| crystal | symmetry | case | functional | remark | ω_max(Γ) [cm^-1] |
|---|---|---|---|---|---|
| trigonal Cd3Zn3S2Se4 | P3m1, trigonal | - | Stillinger-Weber (force field) | without LO-TO splitting | 420 |
| triclinic ZnYGaSe2STe | P1, triclinic | keeping the ZnInGaSe2STe lattice | HSE06 | without LO-TO splitting | 337 |